{"compound": "Ca6Sb3As", "space_group": "P21/c", "method": "r2SCAN+rVV10", "elastic stiffness C44 [GPa]": 14.7, "elastic stiffness C55 [GPa]": 8.9, "elastic stiffness C66 [GPa]": 18.7, "elastic stiffness C15 [GPa]": -1.5, "elastic stiffness C25 [GPa]": -4.0, "elastic stiffness C35 [GPa]": 0.5}
{"compound": "YCuGa intermetallic", "space_group": "No. 62", "method": "r2SCAN meta-GGA", "elastic stiffness C44 [GPa]": 67.8, "elastic stiffness C55 [GPa]": 51.2, "elastic stiffness C66 [GPa]": 49.7}
{"compound": "Cs2SiAs2", "space_group": "No. 72", "method": "r2SCAN+rVV10", "elastic stiffness C11 [GPa]": 30.7, "elastic stiffness C12 [GPa]": 12.2, "elastic stiffness C13 [GPa]": 8.6, "elastic stiffness C22 [GPa]": 38.5, "elastic stiffness C23 [GPa]": 5.0, "elastic stiffness C33 [GPa]": 76.9}
{"compound": "ZrTiMo intermetallic", "space_group": "No. 74", "method": "r2SCAN meta-GGA", "elastic stiffness C11 [GPa]": 252, "elastic stiffness C12 [GPa]": 90.0, "elastic stiffness C13 [GPa]": 132, "elastic stiffness C22 [GPa]": 202, "elastic stiffness C23 [GPa]": 114, "elastic stiffness C33 [GPa]": 196}